[HSE06 on r²SCAN geometries] InGaZnO4 in a low-density amorphous state at 4.75 g/cm³, O atom (bonded to 2 Ga and 1 Zn; 3.61 Å from the defect) at an O vacancy holding one H (charge -1; as H on metal; the missing O was bonded to 2 In and 1 Zn; nearest metals In at 2.1 Å, In at 2.1 Å, Zn at 2.2 Å, Zn at 2.7 Å and Zn at 3.6 Å) (remark: such values missed their lab check; a learned potential made the glass; metals trap two of the electrons, and in HSE06 such forms are almost never as stable as charge +1): C_Q (e²qQ/h) of ¹⁷O = -4.98 MHz